DFT results

Y5Co2Pt [Fmmm]
functional: r²SCAN
near-Fermi-level density of states (DOS, window half-width ≈ 0.4 eV): 0.861 states/eV per atom

B2 TiCo [Pm-3m], Sb_Ti defect, on 1 of 16 sublattice sites
functional: PBEsol
near-Fermi-level density of states (DOS, window half-width ≈ 0.4 eV): 1.127 states/eV per atom
spin polarisation of the electronic states near the Fermi level: 8.85 %
net spin magnetization integrated over the cell: 12.26 Bohr magnetons
largest local magnetic moment (spin contribution): 0.882 Bohr magnetons